Simulation summary

Compound & Space group & System & Functional & Formation energy [eV] \\
\hline
SnAg₇ & Fm3̄m & neutral antisite tin on the silver sublattice (next to 10 Ag and 2 Sn), Sn-rich limit, 32-atom supercell & PET-OMat-S (machine-learned potential) & 0.3 \\
NbTa₃K₄O₁₂ & Im3̄m & neutral potassium vacancy, 40-atom supercell, elemental reference states & SCAN+rVV10 & 5.1 \\
NbZrCN & Pmm2 & neutral zirconium vacancy (next to 4 C and 2 N), 32-atom supercell, elemental reference states & GGA-PBEsol & 5.6 \\
BaYB12 & Fm-3m & neutral Y vacancy, 56-atom cell, from the pure elements & r²SCAN & 4.0 \\